According to PBE+SOC, orthorhombic Ti<sub>2</sub>SiGe (Pmmm, no. 47) has a density of states within about 0.2 eV of the Fermi level of 0.603 states/eV per atom and a mean Fermi velocity of 3.688 10⁵ m/s.
According to PBEsol, monoclinic GeSi<sub>2</sub>C<sub>2</sub>Sn (Cm, no. 8) has a density of states within about 0.2 eV of the Fermi level of 0.114 states/eV per atom.
According to rSCAN, orthorhombic barium monogermanide (BaGe) (Cmcm, no. 63) (on the lattice of BaPb) has a density of states within about 0.2 eV of the Fermi level of 0.281 states/eV per atom and a mean Fermi velocity of 4.851 10⁵ m/s.
According to PBE, orthorhombic HfSnS<sub>4</sub> (Cmmm, no. 65) (+2% biaxial strain in the (001) plane) (remark: doubtful) has a density of states within about 0.2 eV of the Fermi level of 0.060 states/eV per atom.